Computed values

Calculations on BaCu2PAs in I4mm, tetragonal with PBEsol yield a computed bandgap of 0.0 eV.
Calculations on a (010)-oriented VW2N3 surface in Amm2, orthorhombic (5.7 Å film) with PBE yield a DOS within ~0.2 eV of E_F of 0.628 states/eV per atom.